DFT results

| crystal | symmetry | functional | E$_f$ [eV per atom] |
|---|---|---|---|
| monoclinic Na$_3$AgBi$_2$O$_6$ | C2, monoclinic | HSE | -1.11 |
| Ti4Fe3 | P6/mmm | GGA-PBE | -0.22 |
| rhombohedral NaZnIn$_2$S$_4$ | R$\bar{3}$m, rhombohedral | r²SCAN+rVV10 | -0.86 |
| Zr6Ta4N5 | Amm2 | r²SCAN | -1.28 |
| rhombohedral Rb$_2$HfZr$_3$O$_9$ | R3m, rhombohedral | r²SCAN | -3.30 |
| tetragonal Ba$_2$CaMoO$_6$ | I4/m, tetragonal | HSE | -2.72 |
| rhombohedral AuGaO$_2$ | R$\bar{3}$m, rhombohedral | r²SCAN+rVV10 | -1.38 |
| monoclinic KLi$_2$Be$_3$P$_3$ | P2$_1$/m, monoclinic | r²SCAN | -0.61 |
| tetragonal Sr$_2$MnTaO$_6$ | I4/m, tetragonal | r²SCAN+U+rVV10 | -3.10 |
| orthorhombic La$_3$RuSn$_6$ | Cmcm, orthorhombic | r²SCAN | -0.70 |
| Co7O12 | R3 | r²SCAN+rVV10 | -1.22 |
| tetragonal TlCuCdTe$_2$ | I$\bar{4}$m2, tetragonal | r²SCAN+rVV10 | -0.25 |
| monoclinic Na$_2$AgCuF$_6$ | P2$_1$/c, monoclinic | r²SCAN | -2.17 |
| monoclinic RbP$_2$N$_3$Se | P2$_1$, monoclinic | r²SCAN+rVV10 | -0.73 |
| rhombohedral lithium indium oxide (LiInO$_2$) | R$\bar{3}$m, rhombohedral | r²SCAN | -1.93 |
| triclinic ZnCo$_3$Fe$_8$O$_{16}$ | P1, triclinic | r²SCAN+U | -1.62 |
| orthorhombic chromium(II,III) fluoride (Cr$_2$F$_5$) | Imma, orthorhombic | r²SCAN+U | -2.85 |
| orthorhombic potassium tetrafluoroferrate(III) (KFeF$_4$) | Pnma, orthorhombic | r²SCAN+U+rVV10 | -2.84 |
| NaGaBr2Cl2 | Fmm2 | r²SCAN+rVV10 | -1.44 |
| cubic BaSrNiWO$_6$ | F$\bar{4}$3m, cubic | r²SCAN+U | -2.61 |
| monoclinic K$_2$TcO$_3$ | C2/m, monoclinic | r²SCAN | -1.64 |
| cubic Cs$_3$TaTe$_4$ | I$\bar{4}$3m, cubic | r²SCAN | -1.01 |
| monoclinic SiPN$_3$ | Cc, monoclinic | r²SCAN | -0.81 |
| orthorhombic SrCoNi$_4$ | Cmmm, orthorhombic | r²SCAN | 0.06 |